Compound, Symmetry, Case, Theory, Remark, D(E) averaged from about 0.4 eV below to about 0.4 eV above E_F [states/eV per atom]
Sn5CdO6, Pmm2, biaxially strained by -0.5% in the (001) plane, DFT-LDA, doubtful, 0.132